First-principles data

r²SCAN+rVV10 run on cubic HoTe(100) grown on rhombohedral Ge4As2Te7(0001) (remark: this method failed a lab check: work of separation) finished: separation work = 0.53 J/m^2
r²SCAN+rVV10 with HSE06 band edges run on sodalite-type Ca4Al6O13(100) on a cubic Ge(100) substrate finished: VBO (Ca4Al6O13 relative to Ge) = -3.97 eV, CBO (Ca4Al6O13 relative to Ge) = 0.95 eV
r²SCAN run on Cd_Al, Cd_Ga or Cd_In at the In0.5Al0.5P/In0.5Ga0.5P(001) interface, 1.55×10¹⁴/cm² finished: energy on the Al site in the first atomic layer of In0.5Al0.5P relative to the main interface site = 0.06 eV, E(In site, bulk In0.5Al0.5P) − E(main interface site) = 0.23 eV, E(Al site, bulk In0.5Al0.5P) − E(main interface site) = 0.11 eV
r²SCAN+rVV10 with HSE06 band edges run on Zn(0001)–LiTaO3(10−10) interface finished: electron barrier height = 0.86 eV
HSE06 + spin-orbit coupling run on In0.5625Al0.3125Ga0.125P/In0.8125Ga0.1875P heterojunction grown on In0.5625Al0.4375P(001) finished: CBO (In0.8125Ga0.1875P relative to In0.5625Al0.3125Ga0.125P) = -0.387 eV, VBO (In0.5625Al0.3125Ga0.125P relative to In0.8125Ga0.1875P) = -0.243 eV, calculated E_g(In0.5625Al0.3125Ga0.125P) = 2.187 eV, calculated E_g(In0.8125Ga0.1875P) = 1.557 eV
r²SCAN+rVV10 run on rhombohedral RbHoS2(10-14) grown on cubic HfPdSn(110) finished: separation work = 1.07 J/m^2, smallest cross-interface atomic separation = 2.45 Å, interface dipole = -1.74 eV
HSE run on PtSi(001) film on Si(001) substrate, Ti on the Pt site at the interface, 0.84×10¹⁴/cm² (remark: an idealized interface; the same calculation in r2SCAN failed its lab check) finished: segregation energy from bulk PtSi = -0.93 eV, Schottky barrier height change for electrons relative to the clean interface = -0.12 eV
r²SCAN with HSE06 band edges run on ZrO2 covered by Ru3Zr (remark: a learned potential made the glass; doubtful) finished: hole barrier height = 3.731 eV
r²SCAN with HSE06 band edges run on YSi on InAs(001) (remark: this method failed a lab check: a barrier's change between two contacts on one III–V crystal; this method failed a lab check: a barrier's change between two nitrides or other such compounds on Si or Ge) finished: electron barrier height = -0.60 eV, hole barrier height = 0.85 eV
r²SCAN run on Al/Si junction, Al(001) on Si(001), with substitutional Se on the Si site at the interface, 1.69×10¹⁴/cm² (remark: the contact is strongly strained; the reference site may not be converged; an idealized interface; this method failed its lab check) finished: segregation energy relative to bulk silicon = -2.37 eV
r²SCAN with hybrid band edges run on Ba0.7Al0.3O1.15 on top of 4H-SiC (remark: a learned potential made the glass) finished: hole barrier height = 1.423 eV
r²SCAN run on Al2O3 covered by largely disordered IrMg, with 4.5 O/nm² at the interface (remark: a learned potential made the glass) finished: work function of the metal surface exposed by separating the interface = 3.804 eV
r²SCAN with HSE06 band edges run on ZrO2 covered by Sr3Nb (remark: a learned potential made the glass; doubtful) finished: hole barrier height = 4.355 eV
r²SCAN with HSE06 band edges run on TiB2 on CdSe(0001) (remark: this method failed a lab check: a barrier's change between two contacts on one III–V crystal; this method failed a lab check: a barrier's change between two nitrides or other such compounds on Si or Ge) finished: electron barrier height = -0.40 eV, hole barrier height = 1.82 eV
r²SCAN+rVV10 run on tetragonal Mo2N(101) grown on hexagonal CuAlO2(11-20) finished: smallest cross-interface atomic separation = 1.99 Å, interface dipole = -0.13 eV
r²SCAN+rVV10 run on bilayer VC4O4F(H2O)2 finished: interfacial work of separation = 0.391 J/m^2, shear stiffness per unit area = 45.9 GPa/nm, vertical gap between the layers' outermost atomic centres = 0.373 Å